Calculated properties

With r²SCANh, we obtain for K2NiF4-type Ba2ZrO4 a calculated band gap of 4.47 eV.

With r²SCAN+U+V, we obtain for Cu9Ta10F60 (I4/m) (element: Cu) a mean Hubbard parameter U from r2SCAN linear-response calculations of 7.09 eV and a r2SCAN linear-response inter-site V averaged over the ligands of 0.90 eV.

Calculations on monoclinic Mn2F5 (manganese fluoride) (C2/m, No. 12) with r²SCAN+U yield a volume per atom of 14.8 Å3/atom.

With derived from DFT (r²SCAN), we obtain for monoclinic CsK2Si2NH4F20 (P2_1, No. 4) (start: r²SCAN) a r²SCAN bandgap before the G₀W₀ correction of 4.46 eV.

With r²SCAN, we obtain for monoclinic yttrium orthoborate (P2_1, No. 4) a magnetic moment of 0.00 μ_B/atom.

Calculations on the (112) face of monoclinic Ba2Mn2O5 (barium manganese oxide) (C2, No. 5) with r²SCAN (remark: may be polar) yield an E_surf of 1.00 J m⁻².

Calculations on orthorhombic nickel orthotitanate (Cmmm, No. 65) with r²SCAN+U yield a magnetic moment of 0.00 μ_B/atom.

Calculations on NaSr2LaFe2Os2O12 (P4/mmm) with r²SCAN+U yield a crystal density of 7.07 g/cm3 and an E_compound − E_competing phases of 45 meV per atom.

Calculations on monoclinic ZrMo2O7 (zirconium molybdenum oxide) (P2_1/c, No. 14) with r²SCAN+rVV10 yield a ΔHf of -2.60 eV/atom.

Calculations on rhombohedral Rb3TlCu2Ti3Se8 (R-3m, No. 166) with r²SCAN yield a modulus of elasticity in shear of 27 GPa and a modulus of elasticity in tension of 69 GPa.

Calculations on cubic Ti3Al2O (titanium aluminum oxide) (P4_132, No. 213) with r²SCAN yield a modulus of elasticity in shear of 112 GPa and a modulus of elasticity in tension of 271 GPa.

With GGA-PBEsol, we obtain for NbNiC (P4/mmm) a ΔHf of -0.36 eV/atom.

With r²SCAN+rVV10, we obtain for the (112) face of tetragonal AgCuZnGeTe4 (I-4, No. 82) an E_surf of 0.48 J m⁻².

Calculations on monoclinic Mo2Te3 (molybdenum telluride) (P2_1/m, No. 11) with r²SCAN+rVV10 yield a volume per atom of 23.2 Å3/atom.

With r²SCAN, we obtain for MnFeGe2 (P21) a max. atomic moment of 2.97 μB, a magnetisation μ0M of 1.01 T, an absolute DOS spin polarization at EF of 3 % and a magnetic energy difference ΔE = E_other − EFM (lowest-energy other order) of 9 meV per magnetic atom.

Calculations on tetragonal Y2FeRuC2 (yttrium iron ruthenium carbide) (P4_2/mcm, No. 132) with GGA-PBEsol yield a calculated band gap of 0.00 eV.

Calculations on monoclinic Si6B7P7H36 (C2, No. 5) with DD-r²SCANH yield a calculated band gap of 9.24 eV.

With r²SCAN+rVV10, we obtain for trigonal Rh2ZrS5 (rhodium zirconium sulfide) (P-3m1, No. 164) a calculated band gap of 0.33 eV.

With r²SCAN+rVV10, we obtain for monoclinic SnMo2Se5 (tin molybdenum selenide) (P2_1/c, No. 14) a ΔHf of -0.67 eV/atom.

With r²SCAN+rVV10, we obtain for orthorhombic Mn5TeCl9 (P2_12_12, No. 18) a bulk modulus of 45 GPa.

With r²SCAN, we obtain for Li3Sc5Ga3H5 (Imm2) a volume per atom of 14.1 Å3/atom.

With r²SCAN, we obtain for orthorhombic MgGa2TiO6 (magnesium gallium titanium oxide) (Imma, No. 74) a magnetic moment of 0.00 μ_B/atom.

Calculations on orthorhombic BiGeRuO7 (C222_1, No. 20) with r²SCAN+rVV10 yield a calculated band gap of 0.37 eV.

With r²SCAN, we obtain for monoclinic GaSbSe (Pm, No. 6) a crystal density of 5.14 g/cm3, an E_compound − E_competing phases of 38 meV per atom and an atomisation energy per atom of 3.06 eV/atom.

Calculations on rhombohedral Mn2SBr2 (R3m, No. 160) with r²SCAN+rVV10 yield a ΔHf of -1.16 eV/atom.

Calculations on hexagonal CaAuSb (calcium gold antimonide) (P6_3/mmc, No. 194) (start: HSE06) with G0W0 from HSE06 with spin-orbit coupling yield a G0W0 class margin of 0.96 eV, an E_inv (G0W0, negative for inverted bands) of -0.96 eV and a lasting inversion energy from one-shot GW of 0.00 eV.

Calculations on NiSb3O6 (P2/c) with r²SCAN+U+rVV10 yield a crystal density of 5.95 g/cm3 and an E_compound − E_competing phases of 54 meV per atom.

Calculations on rhombohedral BiAlO3 (R3c, No. 161) with r²SCAN yield a modulus of elasticity in shear of 72 GPa and a modulus of elasticity in tension of 183 GPa.

With r²SCAN+rVV10, we obtain for monoclinic Mg3BiAs2P (C2/m, No. 12) a volume per atom of 24.0 Å3/atom.

Calculations on monoclinic BaCoGaN2 (barium cobalt gallium nitride) (P2_1, No. 4) with r²SCAN yield a crystal density of 5.50 g/cm3, an E_compound − E_competing phases of 187 meV per atom and an atomisation energy per atom of 4.24 eV/atom.

Calculations on hexagonal Sr2ZnSeO6 (P6_3/mmc, No. 194) with r²SCAN yield a ΔHf of -1.71 eV/atom.

Calculations on triclinic Cu2ZrRuO6 (copper zirconium ruthenium oxide) (P1, No. 1) with r²SCAN yield a crystal density of 6.21 g/cm3, an E_compound − E_competing phases of 120 meV per atom and an atomisation energy per atom of 5.35 eV/atom.